{"compound": "Sc2SbBi", "space_group": "R-3m, No. 166", "system": "Bi_Sb^× center, 28-site supercell", "method": "hybrid DFT (HSE06)", "density of states within about 0.4 eV of the Fermi level [states/eV per atom]": 0.132}
{"compound": "Au2ScMgSi2", "space_group": "Amm2, No. 38", "system": "Ge_Si center, 1-in-8 replacement", "method": "mBEEF", "density of states within about 0.4 eV of the Fermi level [states/eV per atom]": 0.305}